First-principles data

Within BEEF-vdW on rev-vdW-DF2 geometries, an ordered monolayer of the thiol C8H18S (R-SH → RS* + H*, R = octyl, H* on a surface anion) on bare wurtzite ZnO(10-10) (coverage 2.98 molecules nm⁻², 1 per surface cell) (remark: not checked against measurements) is found to have a ΔE_rxn per molecule (vs uncoated surface + gas, negative if favourable) of -2.21 eV.
SiF2CH3 adsorbed on Si-terminated t-WSi2(112) was studied in rev-vdW-DF2, where its adsorbate net charge from Bader charge analysis equals -0.04 e, its work function change upon adsorption at one adsorbate per 1.24 nm² equals 0.11 eV and its largest harmonic frequency of the adsorbed species equals 3030 1/cm.
Within HSE06 on r²SCAN geometries, Cr_Ga at a c-type screw threading dislocation in GaN [P6_3mc] (Burgers vector b = [0001], ξ ∥ [0001], most stable core structure found, defect spacing of 10.4 Å along the dislocation line) (remark: not checked against measurements) is found to have an equilibrium charge state q at the dislocation core for EF = E_VBM + Eg/2 of 1 e, a stable q (bulk site, EF − EV = Eg/2) of 1 e, an ε(+1/0) − E_VBM,bulk at the core of 1.85 eV, an ε(0/-1) − E_VBM,bulk at the core of 2.73 eV, an ε(+1/0) − E_VBM in the bulk of 2.01 eV and an ε(0/-1) − E_VBM in the bulk of 3.01 eV.
A surface Ru atom (bonded to 9 Ru, and to W of the adsorbate; 0.1 Å above the adsorbate-free surface's top heavy atom) beside the adsorbed product of the step WCl5 → WCl4* + Cl* on pristine ruthenium (0001) substrate (adsorbed at a surface density of 0.99 × 10¹⁴ per cm²) was studied in RPBE ΔSCF on r²SCAN+rVV10 geometries (remark: its lab check passed, but had no case like this; the product may have lower forms), where its binding energy Eb of the ruthenium 3d5/2 level with respect to the Fermi energy after calibration to one experimental line equals 279.90 eV and its Ru 3d5/2 BE shift from the substrate signal equals -0.10 eV.
Interstitial F (F(i)) in monoclinic ZrO2 [P2_1/c] (spin magnetic moments of 2 and 1 μB in charge states +1 and 0, respectively, metastable in charge state 0) was studied in HSE06 + one-dimensional multiphonon theory (remark: the same atoms are lower as another defect; the host also self-traps holes; from an extrapolated curve; near or past the s-wave limit, so it only shows fast capture; such values missed their lab check badly, and real capture can be far faster), where its σp(T = 300 K) for direct multiphonon capture of a hole at a defect of charge 0 equals 5.2e-15 cm², its σp(T = 150 K) for direct multiphonon capture of a hole at a defect of charge 0 equals 3.6e-15 cm², its σp(T = 450 K) for direct multiphonon capture of a hole at a defect of charge 0 equals 6.5e-15 cm², its hole capture coefficient Cp at 300 K by direct multiphonon capture, initial charge state 0 equals 3.3e-08 cm³/s and its activation energy of the hole capture cross section near 300 K for charge state 0 equals 0.02 eV.
Within scalar-relativistic r²SCAN, an isolated pair of neutral Sr and Lu atoms (lowest electronic state found, classical scattering by the repulsive part of the potential, by centre-of-mass energy) (remark: not checked against measurements) is found to have a momentum-transfer cross section at 100 eV of 5.08 Å², a momentum-transfer cross section at 300 eV of 3.20 Å², a momentum-transfer cross section at 1000 eV of 1.80 Å² and a momentum-transfer cross section at 3000 eV of 1.00 Å².
Within LAK on r²SCAN geometries, F-43m InP containing 3.1×10²⁰ cm⁻³ of Cd_In defects (1.56% of In sites) (neutral dopants in a periodic supercell, lattice constants fixed at the undoped r2SCAN+rVV10 values, without SOC) (remark: not checked against measurements) is found to have a Fermi level position below the valence band maximum of 0.101 eV and an energy difference between the conduction band edge and the Fermi level (Ec − EF) of 1.671 eV.
Sc2C [P-3m1] was studied in rev-vdW-DF2, where its minimum C-C distance equals 3.305 Å, its d_min(C-Sc) equals 2.270 Å and its minimum Sc-Sc distance equals 3.114 Å.
Within PBE0-D3(BJ), gaseous TiF4(OMe2) is found to have a permanent dipole moment of 4.84 D, a HOMO energy level of -9.10 eV, a theoretical HOMO-LUMO energy gap of 6.73 eV, a zero-point vibrational energy of 241.8 kJ mol⁻¹, a S°_298 of 427 J/(mol K) and a harmonic frequency of the mode with the highest IR intensity of 768 1/cm.
the reactant complex of the gas-phase abstraction In(CH3)3 + H → In(CH2)(CH3)2 + H2 (doublet) was studied in ωB97X-D3(BJ), where its distance between the C and H atoms whose bond is broken in the reaction equals 1.09 Å, its Mayer bond order of the C–H bond broken in the reaction equals 0.96, its internuclear distance R(H–H) of the bond created by the reaction equals 3.29 Å and its Mayer bond index for the H-H bond formed by the reaction equals 0.00.
Within PBEsol, Ga0.75Sc0.25N (wurtzite), In content 4.17% of cation sites (stress-free, Ga34Sc12In2N48 SQS supercell, one configuration) (remark: not checked against measurements) is found to have an ε11^S (static, ⊥ c) of 11.10 and a static dielectric constant parallel to c at constant strain, ε∥^S of 13.31.
Within r²SCAN+rVV10, a Ta atom (in Cl4Ta; bonded to 4 Cl, and to 2 O of the surface) of the adsorbed product of the step O-H* + TaCl5 → O-TaCl4* + HCl on SiO2(101) (α-cristobalite, single SiOH: 4.9 nm⁻²) (adsorbed at a surface density of 0.61 × 10¹⁴ per cm²) (remark: the product may have lower forms) is found to have a smallest bonded Ta–Cl distance of 2.26 Å, a maximum Ta–Cl bond length of 2.37 Å, a d_min(Ta_ads–O_surf) of 1.90 Å, a max. Ta-O bond length (adsorbate-substrate) of 2.34 Å and a z − z(top heavy atom of the adsorbate-free surface) of 1.3 Å.
baddeleyite-type (P21/c) HfO2 with 12.5% P substitution and 3.12% charge-compensating vacancies, both as a share of cation sites (stress-free, Hf27P4O64 SQS supercell, one configuration) was studied in PBEsol (remark: not checked against measurements), where its smallest of the three pseudocubic lattice parameters equals 5.110 Å, its pseudocubic lattice parameter bpc, with apc ≤ bpc ≤ cpc equals 5.129 Å and its pseudocubic long-axis length equals 5.300 Å.
BaPtIn2 [Cmcm] (r2SCAN structure, axes a < c < b) was studied in PBEsol, where its areal ballistic conductance for transport normal to the (001) plane equals 0.374 ×10¹⁵ S/m², its areal ballistic conductance for transport normal to the (100) plane equals 0.360 ×10¹⁵ S/m², its areal ballistic conductance for transport normal to the (010) plane equals 0.329 ×10¹⁵ S/m², its areal ballistic conductance for transport normal to the (110) plane equals 0.353 ×10¹⁵ S/m², its areal ballistic conductance for transport normal to the (101) plane equals 0.355 ×10¹⁵ S/m² and its areal ballistic conductance for transport normal to the (011) plane equals 0.379 ×10¹⁵ S/m².
Within PBE0-D3(BJ)//ωB97X-D3(BJ), the gas-phase ion-pair formation e⁻ + SnMe2I → SnMeI⁺ + CH3⁻ + e⁻ (remark: not checked against measurements) is found to have a thermochemical threshold Eth(0 K) of 9.64 eV.
A C atom (bonded to 3 H and C) of gaseous 1-dimethylamino-2-propanol (Hdmap) (isolated molecule) was studied in r²SCAN ΔSCF on r²SCAN+rVV10 geometries, where its C 1s binding energy (referenced to the vacuum level, calibrated to one measured line) equals 290.46 eV, its EB(C 1s) − EB(C 1s of C bonded to 4 H in gas-phase CH4) equals -0.38 eV, its C 1s initial-state shift vs. C bound to 4 H in CH4(g) equals 0.19 eV and its final-state contribution to the C 1s core-level shift relative to C bonded to 4 H in gas-phase CH4 equals -0.57 eV.
Interstitial Ni (Ni(i)) in corundum (Al2O3) (charge state +2, 2 unpaired electrons, free-carrier scattering neglected, defect concentration 1 × 10²⁰ cm⁻³, T = 300 K, RTA) was studied in HSE06 (partly with r²SCAN force constants) + T-matrix and Boltzmann transport (remark: the same calculation in r2SCAN missed its lab check on dopants that give free carriers; the defect's scattering is probably a little low; leaves out scattering by the defect's spin or reorientation), where its 50% accumulation frequency of the lattice thermal conductivity equals 3.9 THz and its phonon mean free path (MFP) at which cumulative κ reaches 50% of the total equals 62 nm.
Within r²SCAN-D4//ωB97X-D3(BJ), the gas-phase reaction Al(CH3CH(CH3)O)(CH3)2 + Si(NH2)(OSiH3)3 → Al(NHSi(OSiH3)3)(CH3CH(CH3)O)(CH3) + CH4 (second reactant: a molecular model of an amino group on oxide; surface modeled: silicon oxynitride) (remark: not checked against measurements) is found to have an activation enthalpy ΔH‡ at 298 K for the singlet pathway from isolated reactants of -22.7 kJ mol⁻¹.
Within PBEsol, Ge incorporated on the Si sublattice (GeSi) in epsilon-CoSi (remark: a doubtful electronic state; not checked against measurements) is found to have a lowest eigenvalue of the elastic dipole tensor (positive for lattice expansion) of 3.7 eV, an intermediate principal elastic dipole component (sign convention: positive = expansive) of 3.7 eV and an elastic dipole tensor, max. principal value (> 0 for expansion) of 4.6 eV.
An ordered monolayer of the carboxylic acid C13H10O2 (R-COOH → RCOO* + ½ H2, R = biphenyl-4-yl) on clean (100) facet of TiN (coverage 3.2 molecules nm⁻², 2 per surface cell) was studied in BEEF-vdW on rev-vdW-DF2 geometries (remark: this kind of calculation missed its lab check; such changes were mostly too negative), where its overlayer-induced change in work function ΔW equals 0.23 eV.
decomposition of adsorbed HCOOH to adsorbed HCO and adsorbed OH on Ir(111) with 11.6 preadsorbed F atoms per nm² (slab area 1.03 × 10⁻¹⁴ cm² per cell) was studied in optB88-vdW//rev-vdW-DF2 (remark: the same calculation in rev-vdW-DF2 missed its lab check on clean surfaces' barriers), where its activation energy from the adsorbed reactant equals 0.72 eV, its reverse activation energy relative to the separately adsorbed products equals 0.36 eV and its transition-state energy relative to that on the clean surface, both referenced to the gas phase equals -0.72 eV.
Within ωB97X-D3(BJ), gaseous [(CuCl)2]⁻ (doublet, rearranged, anion of: copper monochloride dimer) is found to have a Cu-Cu internuclear distance of 2.661 Å and a smallest Cu–Cl separation of 2.138 Å.
V_NiV_Si in Ni3Si [Pm-3m] was studied in RPBE + transition-state theory with r²SCAN vibrations (remark: the same calculation in r2SCAN missed its lab check on diffusion in compounds; uses lower magnetic states in which it wasn't relaxed), where its log10 of the defect diffusion coefficient in cm²/s at 300 °C equals -9.7.
A Ga atom (bonded to 4 O; 3.68 Å from the defect) at an O vacancy holding two H (charge 0; as two H on metals; the missing O was bonded to 3 In and 1 Ga; nearest metals Ga at 1.7 Å, In at 2.1 Å, In at 2.3 Å, In at 2.6 Å and Zn at 3.4 Å) in amorphous InGaZnO4 was studied in r2SCAN (remark: not checked against measurements; a learned potential made the glass; with the core hole its sign may differ), where its Ga 1s BE shift (initial state only) vs. mean Ga BE of the defect-free film equals -0.22 eV and its Ga 1s binding energy shift without final-state effects, relative to the same atom in the absence of the defect equals -0.13 eV.
Within rev-vdW-DF2//r²SCAN+rVV10, the reaction SiMe3Cl → SiMe3* + Cl* (dissociative adsorption) on bare Si(100), with buckled dimers (p(2×2)) (1.18 nm² cell) (remark: r2SCAN+rVV10 missed its lab check on barriers) is found to have an activation energy from the adsorbed state of 0.36 eV, an apparent barrier referenced to separated reactants of -0.29 eV, a reverse activation energy of 1.80 eV and an Ea,overall (largest energy increase from any state to a later one) of 0.36 eV.
a single Na atom adsorbed on a suspended 2H-WSe2 monolayer was studied in r²SCAN+rVV10 (remark: depends on the cell's size; a carrier spreads over the cell; such values missed their lab check), where its donor level (+/0) above Ev equals 1.32 eV, its donor level (+/0) below Ec equals 0.38 eV, its (+1/0) charge transition level relative to the vacuum level equals -4.02 eV, its acceptor level (0/−) above Ev equals 2.09 eV, its acceptor level (0/−) below Ec equals -0.39 eV and its (0/-1) charge transition level relative to the vacuum level equals -3.25 eV.
An O atom (bonded to 3 In and 1 Zn; 3.39 Å from the defect) at interstitial H (charge -1; as a hydroxyl; nearest metals In at 2.7 Å, In at 2.8 Å, In at 2.9 Å, Ga at 2.9 Å and Ga at 2.9 Å) in amorphous In-Ga-Zn oxide (In:Ga:Zn = 2:1:1) was studied in LAK on r²SCAN geometries (remark: such values missed their lab check; a learned potential made the glass; metals trap two of the electrons, and in HSE06 such forms are almost never as stable as charge +1; includes a lasting rearrangement of the glass), where its NQCC C_Q for ¹⁷O equals 2.84 MHz.
a single F-for-O substitution in an amorphous oxide with cation composition In:Ga:Zn = 5:1:3 (O site originally coordinated by Zn (1.99 Å) and two In (2.05, 2.09 Å), EF at the CBM, referenced to ½F2 and ½O2) was studied in HSE06 (relaxed in HSE06) (remark: a learned potential made the glass; not checked against measurements; one site in one model), where its ΔEf (charge +1) equals -1.60 eV.
Within PBEsol on rescaled r²SCAN geometries, a free-standing (100) slab, 0.69 nm thick, of NbAs [I4_1md] (4 ML, T = 300 K, I ∥ [001]) (remark: not checked against measurements; a slightly lower magnetic state may exist) is found to have a ballistic electrical conductance per unit width with a rigid -0.2 eV shift of the Fermi level of 0.919 G₀/nm, a ballistic electrical conductance per unit width with a rigid -0.1 eV shift of the Fermi level of 1.44 G₀/nm, a ballistic electrical conductance per unit width with a rigid +0.1 eV shift of the Fermi level of 2.38 G₀/nm and a ballistic electrical conductance per unit width with a rigid +0.2 eV shift of the Fermi level of 2.64 G₀/nm.
Within HSE06 + Boltzmann transport with a constant mean free path, B2 ScAg [Pm-3m] (r2SCAN-optimized geometry) (remark: the same calculation in r2SCAN missed its lab check) is found to have an apparent carrier conc. n_Hall at 295 K (from magnitude of avg. RH) of 11.3 ×10²² cm⁻³ and a μ_Hall/ℓ (T = 295 K, MFP ℓ in nm) of 0.589 cm2/V·s.
the gas-phase reaction Ti(N(CH3)2)2Cl2 → Ti(N(CH3)2)2Cl + Cl was studied in a collision-limit estimate on CCSD(T)//PBE0-D3(BJ) with Lindemann falloff (remark: not checked against measurements), where its common logarithm of an upper bound to k in s⁻¹ at 300 °C, N2 bath gas at 100 Pa equals -23.8.
Within rev-vdW-DF2, the band of the antisymmetric Mo-O stretch of O bonded to three Mo (the lower in wavenumber of 2 such; 8 modes per cell) on Mo(110), with half a layer of O in threefold hollows (2×1) (computational cell 1.1 nm² in area) (remark: such values missed their lab check in r2SCAN+rVV10) is found to have a harmonic vibrational frequency (intensity-weighted average) of 378 1/cm.